Relaxed structures from a DFT study of S on C's site next to S on C's site in C (Fd-3m)

They can include metastable forms, forms that only their symmetry keeps from distorting, and reference structures, such as a clean host or a free molecule. Many lattices were held, and may come from another functional. Learned potentials proposed many of the starting structures, and made any amorphous part.

A supercell with the defect (214 C and 2 S atoms, charge -1, net moment 1 μB), relaxed in HSE06:
216
Lattice="0 0 10.6793 0 -10.6793 0 10.6793 0 0" pbc="T T T"
C 5.816 -8.462 0.425
C 4.023 -6.669 0.443
C 7.583 -6.689 0.427
C 2.232 -4.899 0.448
C 5.789 -4.897 0.437
C 9.346 -4.898 0.443
C 4.014 -3.116 0.445
C 7.558 -3.125 0.442
C 5.8 -1.329 0.441
C 7.61 -10.288 0.497
C 0.548 -10.163 0.548
C 4.029 -10.234 0.452
C 2.291 -8.437 0.49
C 0.453 -6.673 0.453
C 0.454 -3.127 0.454
C 9.307 -1.419 0.538
C 2.243 -1.341 0.453
C 9.422 -8.47 0.558
C 6.704 -9.353 1.332
C 4.916 -7.566 1.326
C 3.124 -5.784 1.337
C 6.683 -5.793 1.321
C 10.239 -5.787 1.338
C 1.341 -4.012 1.341
C 4.9 -4.007 1.331
C 8.457 -4.011 1.334
C 3.125 -2.229 1.339
C 6.678 -2.229 1.338
C 4.912 -0.445 1.335
C 3.152 -9.342 1.36
C 10.318 -9.315 1.442
C 1.358 -7.558 1.358
C 8.475 -7.571 1.352
C 10.242 -2.254 1.365
C 1.364 -0.451 1.364
C 8.446 -0.504 1.41
C 5.798 -10.236 2.223
C 4.025 -8.454 2.23
C 7.576 -8.457 2.227
C 2.234 -6.668 2.234
C 5.793 -6.675 2.214
C 9.351 -6.671 2.235
C 0.448 -4.899 2.232
C 4.008 -4.893 2.221
C 7.567 -4.899 2.216
C 2.23 -3.117 2.229
C 5.785 -3.117 2.219
C 9.351 -3.135 2.244
C 0.454 -1.341 2.243
C 4.014 -1.336 2.226
C 2.251 -10.236 2.251
C 9.369 -10.247 2.268
C 0.49 -8.437 2.29
C 7.559 -1.362 2.267
C 4.899 -9.343 3.109
C 8.462 -9.347 3.127
C 3.119 -7.563 3.119
C 6.675 -7.563 3.105
C 10.246 -7.554 3.14
C 1.337 -5.784 3.123
C 4.894 -5.783 3.105
C 8.456 -5.78 3.111
C 3.116 -4.006 3.116
C 6.674 -4.006 3.105
C 10.236 -4.013 3.126
C 1.34 -2.229 3.125
C 4.896 -2.227 3.112
C 8.455 -2.24 3.134
C 6.672 -0.452 3.124
C 10.246 -0.453 3.143
C 3.124 -0.447 3.124
C 1.36 -9.342 3.151
C 0.453 -10.234 4.029
C 4.003 -10.235 4.002
C 7.559 -10.233 4.005
C 2.23 -8.454 4.025
C 5.77 -8.45 3.985
C 9.345 -8.448 4.015
C 0.444 -6.669 4.022
C 3.997 -6.669 3.997
C 7.559 -6.665 3.991
C 2.222 -4.893 4.007
C 5.779 -4.889 3.991
C 9.342 -4.893 4.005
C 0.445 -3.116 4.014
C 4.002 -3.114 4.002
C 7.563 -3.118 4.001
C 2.226 -1.336 4.014
C 5.778 -1.335 4.002
C 9.346 -1.339 4.02
C 3.11 -9.343 4.899
C 6.641 -9.337 4.862
C 10.229 -9.341 4.911
C 1.326 -7.566 4.915
C 4.876 -7.556 4.875
C 8.438 -7.552 4.879
C 3.105 -5.783 4.894
C 6.663 -5.77 4.874
C 10.227 -5.778 4.896
C 1.332 -4.007 4.899
C 4.888 -4.001 4.888
C 8.448 -3.994 4.881
C 3.112 -2.227 4.896
C 6.669 -2.226 4.885
C 10.234 -2.223 4.906
C 1.336 -0.445 4.912
C 4.881 -0.447 4.881
C 8.449 -0.442 4.9
C 7.505 -8.438 5.727
C 2.224 -10.236 5.797
C 5.752 -10.233 5.752
C 9.329 -10.214 5.793
C 0.425 -8.461 5.815
C 3.985 -8.45 5.77
C 2.214 -6.675 5.792
C 5.752 -6.654 5.752
C 9.327 -6.654 5.772
C 0.437 -4.897 5.788
C 3.991 -4.888 5.778
C 7.553 -4.862 5.753
C 2.22 -3.117 5.785
C 5.776 -3.107 5.776
C 9.339 -3.113 5.78
C 0.441 -1.329 5.8
C 4.002 -1.335 5.777
C 7.551 -1.337 5.771
C 4.862 -9.337 6.641
C 8.361 -9.312 6.598
C 6.621 -7.527 6.621
C 8.426 -5.728 6.628
C 6.628 -0.452 6.628
C 1.332 -9.352 6.703
C 3.105 -7.563 6.674
C 10.195 -7.564 6.689
C 1.322 -5.793 6.683
C 4.875 -5.77 6.662
C 3.105 -4.005 6.674
C 6.662 -3.987 6.662
C 10.23 -4.004 6.669
C 1.339 -2.229 6.678
C 4.885 -2.226 6.668
C 8.45 -2.224 6.664
C 3.124 -0.452 6.672
C 10.225 -0.433 6.702
C 9.103 -8.306 7.449
C 7.484 -10.256 7.484
C 5.727 -8.438 7.504
C 7.472 -6.542 7.472
C 0.497 -10.287 7.609
C 4.005 -10.233 7.559
C 2.228 -8.457 7.576
C 0.427 -6.689 7.582
C 3.991 -6.665 7.558
C 2.216 -4.899 7.567
C 5.754 -4.862 7.553
C 9.334 -4.881 7.552
C 0.442 -3.125 7.557
C 4.001 -3.118 7.562
C 7.558 -3.106 7.558
C 2.267 -1.362 7.558
C 5.771 -1.337 7.551
C 9.328 -1.328 7.561
C 8.299 -7.366 8.298
C 6.598 -9.313 8.36
C 4.88 -7.552 8.437
C 6.629 -5.728 8.426
C 4.881 -3.994 8.448
C 6.664 -2.224 8.449
C 10.244 -2.24 8.445
C 1.41 -0.504 8.446
C 8.383 -0.466 8.383
C 4.9 -0.442 8.449
C 3.127 -9.347 8.462
C 1.352 -7.57 8.474
C 3.112 -5.78 8.455
C 10.224 -5.779 8.451
C 1.335 -4.011 8.457
C 8.45 -3.995 8.45
C 3.134 -2.24 8.455
C 10.568 -9.623 8.787
S 8.973 -9.214 8.971
C 7.45 -8.306 9.102
C 5.794 -10.214 9.328
C 4.015 -8.448 9.344
C 5.773 -6.655 9.327
C 9.31 -6.656 9.309
C 0.443 -4.898 9.346
C 4.005 -4.893 9.342
C 7.553 -4.881 9.334
C 5.78 -3.114 9.339
C 9.348 -3.114 9.348
C 0.538 -1.419 9.307
C 4.021 -1.339 9.346
C 7.561 -1.328 9.328
C 2.268 -10.247 9.369
C 0.559 -8.47 9.422
C 2.236 -6.671 9.351
C 2.244 -3.135 9.35
S 10.086 -0.276 10.086
C 4.911 -9.341 10.229
C 3.14 -7.554 10.245
C 6.69 -7.565 10.194
C 10.238 -7.59 10.237
C 1.339 -5.787 10.239
C 4.896 -5.778 10.227
C 8.452 -5.78 10.224
C 3.126 -4.013 10.235
C 6.669 -4.004 10.23
C 10.237 -4.008 10.237
C 1.365 -2.253 10.242
C 4.906 -2.223 10.234
C 8.445 -2.24 10.244
C 3.143 -0.453 10.246
C 6.702 -0.433 10.225
C 1.443 -9.315 10.318
C 8.787 -9.623 10.567
